When Ru₁₆AgSi₁₅ (Fm3̄m) is calculated with r²SCAN, the bulk modulus is 273 GPa.

We ran r²SCAN on manganese diphosphide (Pnnm) and found that its bulk modulus is 115 GPa.

We ran r²SCAN on Sr₅Ti₂N₆ (C2/c) and found that its bulk modulus is 72 GPa.

When Ta₃Ge (P4₂/n) is calculated with r²SCAN, the bulk modulus is 213 GPa.

We ran r²SCAN on Li₂Ta₄O₁₁ (R3̄c) and found that its bulk modulus is 170 GPa.

When RbNa₈Ag₄ (I4/mmm) is calculated with r²SCAN, the bulk modulus is 17 GPa.

We ran r²SCAN on FeCoB2 (Pmc21) and found that its bulk modulus is 278 GPa.

When TiNb2N (P4/nmm) is calculated with r²SCAN, the bulk modulus is 199 GPa.

When YGe3 (Cmcm) is calculated with r²SCAN, the bulk modulus is 81 GPa.

When MoZn₇Ge₈As₁₂P₄ (P1) is calculated with r²SCAN, the bulk modulus is 73 GPa.

When MgAu₂ (I4/mmm) is calculated with r²SCAN, the bulk modulus is 108 GPa.

When Hf₆IrN₄ (Cmcm) is calculated with r²SCAN, the bulk modulus is 234 GPa.

When HfNi₄P₂ (P4₂/mnm) is calculated with r²SCAN, the bulk modulus is 216 GPa.

We ran r²SCAN on BiZrO₄ (P1̄) and found that its bulk modulus is 125 GPa.

When LaNiZn₄ (P6̄m2) is calculated with r²SCAN, the bulk modulus is 92 GPa.

When ZnNiPt₂O₆ (Cmmm) is calculated with r²SCAN, the bulk modulus is 229 GPa.

We ran r²SCAN+rVV10 on Sc₃S (Cmcm) and found that its bulk modulus is 77 GPa.

When UFeZn2 (P21/m) is calculated with r²SCAN, the bulk modulus is 100 GPa.

We ran r²SCAN+rVV10 on inverse perovskite Sc₃AlC and found that its bulk modulus is 108 GPa.

We ran r²SCAN+rVV10 on ZrIn15As16 (I-42m) and found that its bulk modulus is 58 GPa.

When Ge3TcS8F48 (C2/m) is calculated with r²SCAN+rVV10, the bulk modulus is 16 GPa.

We ran r²SCAN on CaNi₅ (P6/mmm) and found that its bulk modulus is 139 GPa.

When gamma-Ag₅Cd₈ is calculated with r²SCAN, the bulk modulus is 80 GPa.

We ran r²SCAN+rVV10 on ScRe₂O₆ (P2₁/c) and found that its bulk modulus is 254 GPa.